Simulation summary

When a surface Mo atom (bonded to 2 O and 10 Mo, and to O of the adsorbate; 1.1 Å below the adsorbate-free surface's top heavy atom) beside intact adsorbed EtOH on Mo(110)-(2×1) with 0.5 ML of O in threefold hollow sites (adsorbed at an areal density of 0.89/nm²) is calculated with RPBE ΔSCF on r2SCAN+rVV10 geometries, the Mo 3d5/2 XPS peak position on a Fermi-referenced binding-energy scale calibrated with one measured line is 228.32 eV and the Mo 3d5/2 relative binding energy (substrate line set to zero) is 0.43 eV.